* LiTlBr4 (P21/c), neutral vacant Tl site, thallium-rich environment: r²SCAN+rVV10 E_f 3.46 eV
* β-lead monoxide (Pbcm): vdW-DF3-opt2 vacuum level difference across the freestanding monolayer 0.00 eV
* KTa3O8 (Cmcm): HSE calculated smallest valence-to-conduction band separation at the same k-point 4.77 eV
* Si3SbBr (P3m1): HSE calculated smallest valence-to-conduction band separation at the same k-point 1.90 eV
* magnesium orthovanadate (Mg3V2O8) (P21/c): r²SCAN+U theoretical density 2.88 g/cc, energy relative to competing phases 33 meV atom⁻¹; vs experiment: Mg3V2O8 (orthorhombic, Cmce): density 3.473 g/cm³ (calculated from unit cell, X-ray)
* TaNb2O6 (P42/mnm), (110) slab: r²SCAN vacuum work function 4.15 eV
* Ac2MgSiN4 (P21/m), (001) surface: HSE06, as a correction to r²SCAN+rVV10 (remark: from the mean of two faces 0.8 eV apart) ionization energy of the lowest-energy surface (HSE06) 3.16 eV, electron affinity (EA) from the HSE06 hybrid functional 1.37 eV
* Sr3CuO2(O2)2 (P21/c): r²SCAN+U+rVV10 cell volume per atom 14.1 A^3/atom
* NiZnAs (F-43m), (210) slab: r²SCAN (remark: on (210), next to Ni and Zn) EFS(H2 dissociation, adjacent fragments, r²SCAN) -0.23 eV
* CeNi4Si (Cmmm), (110) slab: RPBE nitrogen adsorption energy calculated with the RPBE functional -1.40 eV
* Na12Nb4O15(O2) (P1): r²SCAN ΔEf -2.32 eV atom⁻¹
* Ge2SiSe4Br4 (P2221), substitutional S on the Br site: the study of a defect (r²SCAN+rVV10, against HSE06's band edges, with one trapped carrier's self-interaction removed) ΔEf of the defect at midgap under optimal growth conditions for its formation 1.07 eV